| Compound | Space group | System | Functional | Remark | Computed bandgap [eV] |
|---|---|---|---|---|---|
| tetragonal In1 Pt2 Pu2 | No. 127 | - | GGA-PBEsol | not the ground state | 0.00 |
| Hf2NiZnN | P4/nmm | (100) surface, 6.8 Å film | HSE06 hybrid DFT | - | 0.00 |